Relaxed structures from a DFT study of Bi at the Σ9 (114)[1-10] symmetric tilt grain boundary in fcc Cu

They can include metastable forms and reference structures, such as a clean host or a free molecule. Learned potentials proposed many of the starting structures, and made any amorphous part.

A periodic cell (BiCu215), relaxed in r2SCAN with the first 32 atoms held:
216
Lattice="10.1135 0 0 5.0567 10.727 0 0 0 22.9923" pbc="T T T"
Cu 5.689 7.987 0.037
Cu 8.217 7.987 0.037
Cu 10.745 7.987 0.037
Cu 13.273 7.987 0.037
Cu 3.16 4.641 0.603
Cu 5.689 4.641 0.603
Cu 8.217 4.641 0.603
Cu 10.745 4.641 0.603
Cu 0.632 0.581 1.017
Cu 3.16 0.581 1.017
Cu 5.689 0.581 1.017
Cu 8.217 0.581 1.017
Cu 4.425 6.601 1.585
Cu 6.953 6.601 1.585
Cu 9.481 6.601 1.585
Cu 12.009 6.601 1.585
Cu 0.632 1.237 21.408
Cu 3.16 1.237 21.408
Cu 5.689 1.237 21.408
Cu 8.217 1.237 21.408
Cu 4.425 5.945 21.976
Cu 6.953 5.945 21.976
Cu 9.481 5.945 21.976
Cu 12.009 5.945 21.976
Cu 6.953 10.004 22.389
Cu 9.481 10.004 22.389
Cu 12.009 10.004 22.389
Cu 14.538 10.004 22.389
Cu 1.896 2.623 22.955
Cu 4.425 2.623 22.955
Cu 6.953 2.623 22.955
Cu 9.481 2.623 22.955
Cu 4.423 9.216 2.002
Cu 6.953 9.216 2.003
Cu 9.482 9.217 2.006
Cu 12.009 9.217 2.006
Cu 3.162 2.748 2.137
Cu 5.69 2.748 2.138
Cu 8.217 2.748 2.137
Cu 10.746 2.747 2.137
Cu 3.163 5.035 3.015
Cu 5.689 5.035 3.015
Cu 8.214 5.035 3.015
Cu 10.745 5.034 3.014
Cu 1.898 0.843 3.151
Cu 4.427 0.843 3.155
Cu 6.952 0.843 3.155
Cu 9.48 0.843 3.151
Cu 5.688 7.478 3.556
Cu 8.216 7.48 3.557
Cu 10.745 7.481 3.559
Cu 13.274 7.48 3.558
Cu 1.9 3.265 4.204
Cu 4.427 3.266 4.21
Cu 6.951 3.266 4.21
Cu 9.479 3.266 4.204
Cu 5.69 9.773 4.281
Cu 8.219 9.773 4.291
Cu 10.747 9.773 4.296
Cu 13.275 9.773 4.291
Cu 9.482 5.749 5.008
Cu 12.013 5.749 5.008
Cu 4.431 5.752 5.014
Cu 6.952 5.752 5.014
Cu 3.163 1.421 5.238
Cu 5.691 1.418 5.245
Cu 8.219 1.421 5.239
Cu 10.748 1.424 5.23
Cu 4.434 8.065 5.714
Cu 6.95 8.066 5.714
Cu 9.481 8.062 5.718
Cu 12.017 8.062 5.718
Cu 3.165 3.975 6.214
Cu 5.693 3.981 6.223
Cu 8.22 3.975 6.214
Cu 10.749 3.972 6.205
Cu 6.949 10.377 6.425
Cu 9.479 10.372 6.439
Cu 12.019 10.371 6.439
Cu 14.55 10.377 6.425
Cu 3.179 6.339 7.128
Cu 8.209 6.34 7.128
Cu 10.752 6.334 7.123
Cu 5.694 6.356 7.161
Cu 1.896 2.136 7.251
Cu 4.427 2.138 7.253
Cu 6.961 2.138 7.253
Cu 9.493 2.136 7.25
Cu 8.198 8.642 7.871
Cu 10.752 8.643 7.872
Cu 13.307 8.642 7.872
Cu 5.696 8.651 7.887
Cu 9.49 4.522 8.298
Cu 12.014 4.522 8.299
Cu 4.432 4.553 8.31
Cu 6.958 4.552 8.31
Cu 3.136 0.376 8.431
Cu 5.694 0.373 8.432
Cu 8.252 0.376 8.43
Cu 0.637 0.361 8.452
Cu 3.169 2.639 9.341
Cu 5.694 2.642 9.338
Cu 8.219 2.639 9.34
Cu 10.751 2.636 9.348
Cu 9.43 6.821 9.285
Cu 12.078 6.822 9.286
Cu 4.449 6.899 9.452
Cu 6.945 6.899 9.452
Cu 9.409 9.579 9.81
Cu 12.094 9.579 9.811
Cu 6.936 9.518 9.892
Cu 14.566 9.518 9.891
Cu 3.185 4.806 10.448
Cu 8.21 4.807 10.447
Cu 5.697 4.793 10.46
Cu 10.755 4.825 10.464
Cu 5.694 0.736 10.88
Cu 0.637 0.758 10.903
Cu 3.143 0.75 10.889
Cu 8.245 0.75 10.888
Bi 10.752 8.041 11.388
Cu 1.902 2.792 11.524
Cu 4.431 2.751 11.527
Cu 6.958 2.752 11.528
Cu 9.486 2.793 11.523
Cu 5.695 8.098 11.452
Cu 8.119 8.098 11.455
Cu 13.384 8.096 11.452
Cu 4.458 6.058 12.12
Cu 6.936 6.059 12.119
Cu 9.396 5.958 12.199
Cu 12.111 5.957 12.198
Cu 6.952 10.151 12.518
Cu 14.549 10.15 12.517
Cu 9.454 10.272 12.596
Cu 12.046 10.272 12.596
Cu 3.187 4.075 13.141
Cu 5.693 4.109 13.11
Cu 8.199 4.076 13.142
Cu 10.75 4.089 13.145
Cu 3.147 1.542 13.54
Cu 8.242 1.541 13.54
Cu 10.752 1.514 13.519
Cu 5.694 1.56 13.545
Cu 4.451 7.978 13.659
Cu 6.941 7.978 13.66
Cu 9.421 7.992 13.73
Cu 12.085 7.99 13.73
Cu 4.427 5.694 14.544
Cu 6.959 5.693 14.544
Cu 9.487 5.676 14.591
Cu 12.014 5.677 14.591
Cu 5.695 9.899 14.671
Cu 8.197 9.908 14.687
Cu 10.752 9.896 14.683
Cu 13.306 9.907 14.687
Cu 1.901 3.254 15.126
Cu 4.434 3.265 15.123
Cu 6.953 3.264 15.122
Cu 9.486 3.253 15.126
Cu 5.694 7.467 15.746
Cu 1.894 0.968 15.834
Cu 4.426 0.969 15.823
Cu 6.961 0.968 15.823
Cu 9.493 0.968 15.835
Cu 8.204 7.46 15.765
Cu 10.751 7.463 15.755
Cu 13.297 7.46 15.766
Cu 3.174 4.99 16.581
Cu 5.692 4.999 16.566
Cu 8.211 4.988 16.58
Cu 10.75 4.984 16.591
Cu 4.434 9.324 16.768
Cu 6.95 9.324 16.768
Cu 9.48 9.32 16.755
Cu 12.016 9.319 16.756
Cu 3.163 2.68 17.277
Cu 5.691 2.683 17.271
Cu 8.22 2.678 17.276
Cu 10.748 2.679 17.281
Cu 4.432 6.771 17.774
Cu 6.952 6.77 17.773
Cu 9.482 6.766 17.769
Cu 12.014 6.767 17.768
Cu 0.633 0.371 17.973
Cu 3.162 0.369 17.964
Cu 5.689 0.368 17.956
Cu 8.216 0.368 17.963
Cu 4.43 4.396 18.712
Cu 6.952 4.395 18.712
Cu 9.48 4.394 18.716
Cu 12.014 4.395 18.716
Cu 5.689 8.626 18.786
Cu 8.218 8.624 18.778
Cu 10.745 8.624 18.771
Cu 13.272 8.624 18.777
Cu 1.897 2.102 19.432
Cu 4.426 2.101 19.429
Cu 6.952 2.1 19.427
Cu 9.48 2.101 19.432
Cu 3.161 6.197 19.847
Cu 5.689 6.198 19.849
Cu 8.217 6.198 19.847
Cu 10.745 6.199 19.845
Cu 6.954 10.395 19.974
Cu 9.482 10.396 19.972
Cu 12.006 10.396 19.971
Cu 14.533 10.395 19.974
Cu 12.006 8.11 20.85
Cu 4.421 8.109 20.853
Cu 6.953 8.109 20.854
Cu 9.481 8.11 20.85
Cu 3.163 3.846 20.991
Cu 5.691 3.846 20.991
Cu 8.218 3.847 20.992
Cu 10.747 3.847 20.989

A periodic cell (BiCu215), relaxed in r2SCAN with the first 32 atoms held:
216
Lattice="10.1135 0 0 5.0567 10.727 0 0 0 22.9923" pbc="T T T"
Cu 5.689 7.987 0.037
Cu 8.217 7.987 0.037
Cu 10.745 7.987 0.037
Cu 13.273 7.987 0.037
Cu 3.16 4.641 0.603
Cu 5.689 4.641 0.603
Cu 8.217 4.641 0.603
Cu 10.745 4.641 0.603
Cu 0.632 0.581 1.017
Cu 3.16 0.581 1.017
Cu 5.689 0.581 1.017
Cu 8.217 0.581 1.017
Cu 4.425 6.601 1.585
Cu 6.953 6.601 1.585
Cu 9.481 6.601 1.585
Cu 12.009 6.601 1.585
Cu 0.632 1.237 21.408
Cu 3.16 1.237 21.408
Cu 5.689 1.237 21.408
Cu 8.217 1.237 21.408
Cu 4.425 5.945 21.976
Cu 6.953 5.945 21.976
Cu 9.481 5.945 21.976
Cu 12.009 5.945 21.976
Cu 6.953 10.004 22.389
Cu 9.481 10.004 22.389
Cu 12.009 10.004 22.389
Cu 14.538 10.004 22.389
Cu 1.896 2.623 22.955
Cu 4.425 2.623 22.955
Cu 6.953 2.623 22.955
Cu 9.481 2.623 22.955
Cu 4.427 9.218 2.006
Cu 6.955 9.218 2
Cu 9.483 9.218 2.005
Cu 12.012 9.218 2.011
Cu 3.163 2.747 2.131
Cu 5.695 2.747 2.13
Cu 8.216 2.747 2.13
Cu 10.747 2.747 2.131
Cu 3.162 5.035 3.02
Cu 5.693 5.035 3.009
Cu 8.215 5.035 3.008
Cu 10.746 5.035 3.02
Cu 1.898 0.843 3.152
Cu 4.427 0.846 3.155
Cu 6.955 0.849 3.157
Cu 9.482 0.845 3.155
Cu 5.693 7.481 3.553
Cu 8.214 7.482 3.553
Cu 10.745 7.483 3.562
Cu 13.277 7.483 3.562
Cu 1.899 3.252 4.192
Cu 4.441 3.255 4.187
Cu 6.955 3.266 4.204
Cu 9.468 3.256 4.188
Cu 5.695 9.774 4.287
Cu 8.219 9.774 4.288
Cu 10.749 9.783 4.295
Cu 13.277 9.782 4.296
Cu 4.449 5.747 5.005
Cu 6.957 5.738 5.011
Cu 9.465 5.748 5.005
Cu 12.013 5.752 5.016
Cu 3.169 1.415 5.244
Cu 10.744 1.415 5.244
Cu 5.696 1.428 5.254
Cu 8.217 1.428 5.255
Cu 6.958 8.042 5.722
Cu 4.451 8.077 5.705
Cu 9.465 8.077 5.706
Cu 12.014 8.082 5.719
Cu 3.209 3.929 6.161
Cu 10.709 3.929 6.16
Cu 5.704 3.955 6.228
Cu 8.211 3.955 6.228
Cu 6.959 10.339 6.435
Cu 9.49 10.369 6.444
Cu 14.541 10.369 6.443
Cu 12.015 10.386 6.452
Cu 3.264 6.425 7.086
Cu 10.652 6.426 7.087
Cu 5.722 6.317 7.166
Cu 8.194 6.319 7.166
Cu 1.904 2.039 7.267
Cu 4.439 2.1 7.292
Cu 6.959 2.12 7.298
Cu 9.48 2.101 7.292
Cu 5.691 8.591 7.9
Cu 8.232 8.592 7.9
Cu 10.759 8.656 7.907
Cu 13.277 8.656 7.906
Cu 4.541 4.515 8.364
Cu 6.958 4.515 8.363
Cu 9.375 4.517 8.364
Bi 12.015 4.633 8.429
Cu 0.638 0.282 8.463
Cu 3.166 0.281 8.464
Cu 5.691 0.337 8.479
Cu 8.226 0.338 8.479
Cu 3.231 2.496 9.436
Cu 10.683 2.498 9.436
Cu 5.712 2.595 9.413
Cu 8.203 2.597 9.413
Cu 6.961 6.849 9.508
Cu 4.444 6.87 9.533
Cu 9.476 6.872 9.532
Cu 12.016 7.084 9.615
Cu 6.96 9.427 9.885
Cu 9.496 9.45 9.899
Cu 14.537 9.449 9.9
Cu 12.017 9.519 9.929
Cu 5.719 4.745 10.552
Cu 8.203 4.745 10.552
Cu 3.259 4.652 10.69
Cu 10.662 4.654 10.689
Cu 0.644 0.621 10.913
Cu 3.159 0.62 10.913
Cu 5.69 0.674 10.911
Cu 8.229 0.676 10.911
Cu 5.699 8.158 11.514
Cu 8.222 8.158 11.514
Cu 10.747 8.168 11.534
Cu 13.286 8.168 11.535
Cu 1.902 2.624 11.623
Cu 4.436 2.63 11.64
Cu 9.48 2.632 11.638
Cu 6.958 2.671 11.614
Cu 4.447 6.135 12.134
Cu 6.96 6.124 12.122
Cu 9.474 6.135 12.136
Cu 12.018 6.113 12.107
Cu 6.958 10.166 12.597
Cu 9.491 10.177 12.589
Cu 12.015 10.182 12.584
Cu 14.539 10.175 12.588
Cu 3.162 4.117 13.125
Cu 5.691 4.137 13.094
Cu 8.223 4.137 13.094
Cu 10.754 4.116 13.124
Cu 3.166 1.505 13.599
Cu 5.696 1.515 13.59
Cu 8.219 1.515 13.589
Cu 10.75 1.504 13.598
Cu 4.436 7.998 13.694
Cu 6.96 7.988 13.688
Cu 9.486 7.998 13.694
Cu 12.017 7.992 13.687
Cu 4.43 5.698 14.546
Cu 6.958 5.696 14.542
Cu 9.486 5.698 14.547
Cu 12.014 5.7 14.542
Cu 5.694 9.891 14.717
Cu 8.222 9.892 14.717
Cu 10.753 9.896 14.713
Cu 13.278 9.894 14.712
Cu 1.9 3.265 15.113
Cu 4.434 3.267 15.104
Cu 6.958 3.27 15.097
Cu 9.481 3.266 15.104
Cu 4.429 0.971 15.848
Cu 6.957 0.974 15.844
Cu 9.485 0.971 15.848
Cu 5.695 7.463 15.756
Cu 8.222 7.463 15.757
Cu 10.751 7.466 15.755
Cu 13.278 7.466 15.754
Cu 1.9 0.97 15.85
Cu 3.164 4.996 16.558
Cu 5.694 4.996 16.56
Cu 8.22 4.996 16.561
Cu 10.749 4.995 16.559
Cu 4.426 9.316 16.783
Cu 6.955 9.316 16.785
Cu 9.485 9.317 16.784
Cu 12.012 9.318 16.783
Cu 3.164 2.688 17.271
Cu 5.692 2.688 17.268
Cu 8.219 2.688 17.269
Cu 10.746 2.687 17.272
Cu 4.426 6.768 17.767
Cu 6.955 6.768 17.77
Cu 9.484 6.767 17.768
Cu 12.012 6.769 17.767
Cu 0.632 0.373 17.974
Cu 3.161 0.374 17.974
Cu 5.691 0.374 17.972
Cu 8.218 0.374 17.973
Cu 4.426 4.399 18.702
Cu 6.954 4.399 18.704
Cu 9.482 4.398 18.703
Cu 12.011 4.399 18.701
Cu 5.687 8.619 18.79
Cu 8.217 8.619 18.791
Cu 10.745 8.619 18.791
Cu 13.273 8.619 18.79
Cu 1.897 2.106 19.43
Cu 4.425 2.106 19.43
Cu 6.954 2.105 19.428
Cu 9.482 2.106 19.43
Cu 3.16 6.196 19.846
Cu 5.688 6.196 19.846
Cu 8.217 6.196 19.847
Cu 10.746 6.196 19.846
Cu 6.952 10.394 19.976
Cu 9.481 10.395 19.976
Cu 12.009 10.395 19.976
Cu 14.537 10.394 19.977
Cu 4.422 8.107 20.857
Cu 6.95 8.107 20.857
Cu 9.478 8.108 20.857
Cu 12.007 8.107 20.857
Cu 3.16 3.849 20.988
Cu 5.689 3.848 20.988
Cu 8.218 3.848 20.988
Cu 10.746 3.848 20.988

A periodic cell (BiCu215), relaxed in r2SCAN with the first 32 atoms held:
216
Lattice="10.1135 0 0 5.0567 10.727 0 0 0 22.9923" pbc="T T T"
Cu 5.689 7.987 0.037
Cu 8.217 7.987 0.037
Cu 10.745 7.987 0.037
Cu 13.273 7.987 0.037
Cu 3.16 4.641 0.603
Cu 5.689 4.641 0.603
Cu 8.217 4.641 0.603
Cu 10.745 4.641 0.603
Cu 0.632 0.581 1.017
Cu 3.16 0.581 1.017
Cu 5.689 0.581 1.017
Cu 8.217 0.581 1.017
Cu 4.425 6.601 1.585
Cu 6.953 6.601 1.585
Cu 9.481 6.601 1.585
Cu 12.009 6.601 1.585
Cu 0.632 1.237 21.408
Cu 3.16 1.237 21.408
Cu 5.689 1.237 21.408
Cu 8.217 1.237 21.408
Cu 4.425 5.945 21.976
Cu 6.953 5.945 21.976
Cu 9.481 5.945 21.976
Cu 12.009 5.945 21.976
Cu 6.953 10.004 22.389
Cu 9.481 10.004 22.389
Cu 12.009 10.004 22.389
Cu 14.538 10.004 22.389
Cu 1.896 2.623 22.955
Cu 4.425 2.623 22.955
Cu 6.953 2.623 22.955
Cu 9.481 2.623 22.955
Cu 4.424 9.218 2.003
Cu 6.953 9.216 1.999
Cu 9.482 9.219 2.002
Cu 12.01 9.221 2.007
Cu 3.166 2.75 2.137
Cu 5.694 2.751 2.139
Cu 8.217 2.751 2.14
Cu 10.745 2.75 2.137
Cu 3.165 5.038 3.015
Cu 5.694 5.039 3.02
Cu 8.214 5.039 3.02
Cu 10.742 5.039 3.015
Cu 1.897 0.849 3.145
Cu 4.43 0.847 3.153
Cu 6.955 0.849 3.159
Cu 9.48 0.847 3.153
Cu 5.692 7.481 3.555
Cu 8.215 7.481 3.554
Cu 10.745 7.483 3.554
Cu 13.275 7.483 3.554
Cu 1.898 3.275 4.199
Cu 4.432 3.273 4.21
Cu 6.955 3.272 4.219
Cu 9.479 3.273 4.21
Cu 5.696 9.778 4.277
Cu 8.215 9.779 4.276
Cu 10.748 9.778 4.293
Cu 13.277 9.778 4.293
Cu 4.429 5.753 5.018
Cu 6.957 5.761 5.03
Cu 9.483 5.752 5.018
Cu 12.013 5.753 5.008
Cu 3.161 1.434 5.224
Cu 5.692 1.427 5.247
Cu 8.222 1.427 5.247
Cu 10.753 1.433 5.225
Cu 4.446 8.064 5.697
Cu 6.957 8.075 5.72
Cu 9.468 8.065 5.696
Cu 12.015 8.065 5.706
Cu 3.162 3.978 6.21
Cu 5.694 3.986 6.229
Cu 8.223 3.985 6.228
Cu 10.755 3.977 6.209
Cu 6.958 10.39 6.426
Cu 9.46 10.386 6.417
Cu 12.015 10.386 6.446
Cu 14.57 10.385 6.418
Cu 3.162 6.332 7.146
Cu 10.758 6.332 7.146
Cu 5.691 6.367 7.165
Cu 8.23 6.366 7.165
Cu 1.903 2.124 7.256
Cu 6.96 2.137 7.265
Cu 4.412 2.151 7.25
Cu 9.508 2.15 7.25
Cu 10.672 8.631 7.787
Cu 13.364 8.631 7.79
Cu 5.723 8.659 7.896
Cu 8.199 8.659 7.897
Cu 12.018 4.501 8.3
Cu 4.427 4.555 8.309
Cu 6.96 4.572 8.305
Cu 9.496 4.554 8.309
Cu 5.601 0.412 8.428
Cu 8.316 0.412 8.428
Cu 0.666 0.351 8.474
Cu 3.138 0.352 8.474
Cu 10.747 2.628 9.35
Cu 5.698 2.67 9.342
Cu 8.221 2.67 9.341
Cu 3.173 2.629 9.35
Cu 12.02 6.735 9.41
Cu 4.447 6.893 9.444
Cu 6.96 6.916 9.449
Cu 9.476 6.894 9.445
Cu 4.547 9.494 9.945
Cu 9.372 9.495 9.947
Bi 12.016 9.454 9.941
Cu 6.96 9.497 9.953
Cu 5.705 4.846 10.44
Cu 8.217 4.847 10.44
Cu 3.176 4.817 10.456
Cu 10.745 4.817 10.456
Cu 0.65 0.771 10.932
Cu 3.149 0.772 10.932
Cu 5.632 0.846 10.979
Cu 8.283 0.846 10.979
Cu 1.902 2.81 11.529
Cu 4.417 2.847 11.521
Cu 6.959 2.836 11.522
Cu 9.501 2.846 11.522
Cu 10.678 7.949 11.548
Cu 13.356 7.947 11.547
Cu 5.716 8.018 11.477
Cu 8.206 8.018 11.477
Cu 4.456 5.989 12.164
Cu 6.961 6.013 12.157
Cu 9.466 5.99 12.165
Cu 12.018 5.999 12.157
Cu 6.957 10.106 12.507
Cu 9.476 10.104 12.518
Cu 14.552 10.105 12.519
Cu 12.014 10.229 12.629
Cu 3.163 4.088 13.16
Cu 5.696 4.088 13.161
Cu 8.22 4.088 13.162
Cu 10.753 4.088 13.162
Cu 3.164 1.499 13.511
Cu 5.683 1.529 13.537
Cu 8.236 1.528 13.537
Cu 10.756 1.499 13.512
Cu 4.45 7.947 13.677
Cu 9.47 7.947 13.678
Cu 6.96 7.953 13.666
Cu 12.017 7.972 13.664
Cu 4.429 5.674 14.582
Cu 6.958 5.679 14.576
Cu 9.487 5.673 14.582
Cu 12.015 5.683 14.574
Cu 5.701 9.879 14.665
Cu 8.215 9.88 14.665
Cu 10.734 9.872 14.681
Cu 13.295 9.871 14.681
Cu 1.901 3.243 15.128
Cu 4.427 3.24 15.129
Cu 6.958 3.244 15.133
Cu 9.489 3.24 15.129
Cu 10.75 7.459 15.748
Cu 13.28 7.46 15.747
Cu 4.424 0.949 15.822
Cu 6.957 0.946 15.816
Cu 9.49 0.949 15.822
Cu 1.9 0.951 15.819
Cu 5.697 7.459 15.753
Cu 8.22 7.458 15.753
Cu 3.163 4.981 16.582
Cu 5.693 4.981 16.584
Cu 8.22 4.98 16.584
Cu 10.751 4.98 16.582
Cu 4.431 9.312 16.762
Cu 6.956 9.316 16.762
Cu 9.48 9.312 16.761
Cu 12.012 9.311 16.759
Cu 3.161 2.669 17.277
Cu 5.69 2.667 17.275
Cu 8.219 2.666 17.274
Cu 10.748 2.669 17.276
Cu 4.426 6.765 17.765
Cu 6.955 6.765 17.767
Cu 9.484 6.765 17.766
Cu 12.012 6.765 17.762
Cu 0.633 0.362 17.964
Cu 3.16 0.362 17.964
Cu 5.689 0.359 17.961
Cu 8.217 0.359 17.961
Cu 4.426 4.389 18.714
Cu 6.954 4.388 18.714
Cu 9.483 4.389 18.714
Cu 12.011 4.391 18.714
Cu 5.688 8.619 18.78
Cu 8.217 8.619 18.78
Cu 10.745 8.619 18.778
Cu 13.273 8.62 18.778
Cu 1.895 2.097 19.43
Cu 4.424 2.096 19.43
Cu 6.952 2.095 19.428
Cu 9.479 2.095 19.429
Cu 3.16 6.196 19.844
Cu 5.689 6.194 19.844
Cu 8.218 6.195 19.844
Cu 10.746 6.196 19.844
Cu 6.952 10.392 19.974
Cu 9.481 10.392 19.973
Cu 12.008 10.393 19.973
Cu 14.537 10.392 19.974
Cu 4.422 8.107 20.853
Cu 6.951 8.107 20.853
Cu 9.48 8.107 20.853
Cu 12.008 8.108 20.852
Cu 3.161 3.845 20.991
Cu 5.689 3.845 20.99
Cu 8.218 3.845 20.991
Cu 10.746 3.846 20.991

A slab (BiCu215), relaxed in r2SCAN with the first 32 atoms held:
216
Lattice="10.1135 0 0 5.0567 10.727 0 0 0 35.8" pbc="T T F"
Cu 0.633 1.252 16.306
Cu 3.161 1.252 16.306
Cu 5.69 1.252 16.306
Cu 8.218 1.252 16.306
Cu 4.426 5.955 16.878
Cu 6.954 5.955 16.878
Cu 9.482 5.955 16.878
Cu 12.01 5.955 16.878
Cu 6.954 10.02 17.302
Cu 9.482 10.02 17.302
Cu 12.01 10.02 17.302
Cu 14.539 10.02 17.302
Cu 1.897 2.639 17.849
Cu 4.426 2.639 17.849
Cu 6.954 2.639 17.849
Cu 9.482 2.639 17.849
Cu 5.69 8.003 17.95
Cu 8.218 8.003 17.95
Cu 10.746 8.003 17.95
Cu 13.274 8.003 17.95
Cu 3.161 4.656 18.496
Cu 5.69 4.656 18.496
Cu 8.218 4.656 18.496
Cu 10.746 4.656 18.496
Cu 0.633 0.592 18.92
Cu 3.161 0.592 18.92
Cu 5.69 0.592 18.92
Cu 8.218 0.592 18.92
Cu 4.426 6.616 19.492
Cu 6.954 6.616 19.492
Cu 9.482 6.616 19.492
Cu 12.01 6.616 19.492
Bi 10.739 8.4 5.79
Cu 5.683 8.28 6.515
Cu 8.144 8.283 6.486
Cu 13.334 8.282 6.485
Cu 9.469 6.076 6.945
Cu 12.012 6.077 6.945
Cu 4.428 6.099 6.961
Cu 6.939 6.099 6.961
Cu 6.939 10.302 7.488
Cu 9.468 10.329 7.475
Cu 12.01 10.33 7.474
Cu 14.539 10.303 7.488
Cu 10.739 4.049 7.913
Cu 3.152 4.064 7.91
Cu 5.682 4.056 7.915
Cu 8.211 4.064 7.911
Cu 4.411 8.01 8.55
Cu 9.5 8.012 8.498
Cu 11.977 8.013 8.497
Cu 3.153 1.52 8.586
Cu 5.682 1.527 8.59
Cu 8.21 1.52 8.588
Cu 10.739 1.518 8.595
Cu 6.953 8.01 8.55
Cu 4.413 5.667 9.342
Cu 6.948 5.666 9.342
Cu 9.476 5.666 9.335
Cu 11.999 5.666 9.335
Cu 5.683 9.895 9.602
Cu 8.216 9.895 9.585
Cu 10.74 9.892 9.577
Cu 13.263 9.895 9.585
Cu 1.892 3.264 9.956
Cu 4.416 3.268 9.956
Cu 6.948 3.268 9.956
Cu 9.472 3.264 9.956
Cu 5.683 7.439 10.588
Cu 8.225 7.443 10.572
Cu 10.739 7.441 10.577
Cu 13.254 7.443 10.571
Cu 1.894 0.962 10.782
Cu 4.424 0.96 10.772
Cu 6.948 0.96 10.773
Cu 9.478 0.962 10.782
Cu 3.154 5.008 11.403
Cu 5.684 5.009 11.399
Cu 8.213 5.008 11.403
Cu 10.74 5.007 11.398
Cu 4.418 9.29 11.661
Cu 6.955 9.29 11.661
Cu 9.484 9.292 11.655
Cu 12.003 9.293 11.655
Cu 3.162 2.698 12.146
Cu 5.688 2.698 12.143
Cu 8.215 2.698 12.145
Cu 10.745 2.702 12.148
Cu 4.418 6.782 12.626
Cu 6.956 6.782 12.627
Cu 9.482 6.781 12.632
Cu 12.006 6.78 12.631
Cu 0.633 0.365 12.878
Cu 3.165 0.366 12.873
Cu 5.69 0.367 12.878
Cu 8.215 0.365 12.874
Cu 4.428 4.416 13.566
Cu 6.951 4.416 13.567
Cu 9.48 4.417 13.568
Cu 12.013 4.417 13.567
Cu 5.69 8.622 13.686
Cu 8.223 8.623 13.684
Cu 10.747 8.624 13.689
Cu 13.271 8.622 13.685
Cu 1.9 2.118 14.312
Cu 4.427 2.12 14.317
Cu 6.956 2.121 14.317
Cu 9.484 2.119 14.313
Cu 3.163 6.21 14.732
Cu 5.69 6.214 14.726
Cu 8.218 6.211 14.731
Cu 10.747 6.21 14.73
Cu 6.958 10.401 14.881
Cu 9.484 10.402 14.884
Cu 12.013 10.403 14.884
Cu 14.539 10.401 14.881
Cu 4.424 8.119 15.764
Cu 6.955 8.119 15.763
Cu 9.482 8.118 15.766
Cu 12.011 8.118 15.767
Cu 3.161 3.864 15.872
Cu 5.688 3.864 15.874
Cu 8.217 3.864 15.87
Cu 10.746 3.861 15.867
Cu 4.425 9.227 19.928
Cu 6.952 9.227 19.928
Cu 9.481 9.227 19.928
Cu 12.01 9.228 19.929
Cu 3.161 2.755 20.032
Cu 5.69 2.755 20.032
Cu 8.219 2.755 20.032
Cu 10.747 2.755 20.033
Cu 3.163 5.039 20.915
Cu 5.692 5.039 20.915
Cu 8.22 5.039 20.915
Cu 10.749 5.039 20.915
Cu 1.897 0.848 21.068
Cu 4.426 0.848 21.067
Cu 6.955 0.848 21.067
Cu 9.483 0.848 21.068
Cu 5.692 7.484 21.486
Cu 8.22 7.484 21.484
Cu 10.748 7.484 21.483
Cu 13.277 7.484 21.483
Cu 1.897 3.26 22.11
Cu 4.426 3.26 22.109
Cu 6.955 3.26 22.109
Cu 9.483 3.26 22.11
Cu 5.69 9.78 22.232
Cu 8.217 9.781 22.231
Cu 10.746 9.781 22.231
Cu 13.275 9.781 22.231
Cu 4.426 5.733 22.921
Cu 6.954 5.733 22.921
Cu 9.483 5.732 22.922
Cu 12.01 5.732 22.922
Cu 3.159 1.417 23.167
Cu 5.687 1.417 23.166
Cu 8.216 1.417 23.167
Cu 10.744 1.416 23.168
Cu 4.423 8.064 23.655
Cu 6.953 8.065 23.655
Cu 9.481 8.065 23.654
Cu 12.009 8.065 23.653
Cu 3.158 3.931 24.137
Cu 5.686 3.931 24.136
Cu 8.215 3.931 24.137
Cu 10.743 3.931 24.138
Cu 6.947 10.369 24.4
Cu 9.476 10.37 24.399
Cu 12.004 10.369 24.399
Cu 14.532 10.369 24.4
Cu 3.157 6.328 25.022
Cu 5.686 6.329 25.023
Cu 8.214 6.328 25.022
Cu 10.742 6.328 25.023
Cu 1.89 2.075 25.213
Cu 4.418 2.075 25.213
Cu 6.946 2.075 25.213
Cu 9.474 2.075 25.213
Cu 5.681 8.629 25.851
Cu 8.21 8.629 25.852
Cu 10.738 8.628 25.851
Cu 13.266 8.629 25.852
Cu 4.419 4.535 26.208
Cu 6.947 4.535 26.208
Cu 9.475 4.535 26.208
Cu 12.004 4.534 26.208
Cu 0.623 0.302 26.461
Cu 3.152 0.301 26.461
Cu 5.68 0.302 26.461
Cu 8.208 0.302 26.46
Cu 4.417 6.88 27.217
Cu 6.945 6.88 27.218
Cu 9.473 6.88 27.218
Cu 12.002 6.88 27.217
Cu 3.153 2.647 27.257
Cu 5.681 2.647 27.257
Cu 8.21 2.647 27.257
Cu 10.738 2.647 27.257
Cu 6.945 9.425 27.893
Cu 9.473 9.425 27.894
Cu 12.002 9.425 27.893
Cu 14.53 9.425 27.893
Cu 3.153 4.932 28.322
Cu 5.681 4.932 28.322
Cu 8.21 4.932 28.322
Cu 10.738 4.932 28.321
Cu 0.625 0.742 28.848
Cu 3.153 0.743 28.848
Cu 5.682 0.743 28.848
Cu 8.21 0.743 28.848
Cu 1.889 2.916 29.297
Cu 4.417 2.915 29.297
Cu 6.946 2.916 29.298
Cu 9.474 2.916 29.297
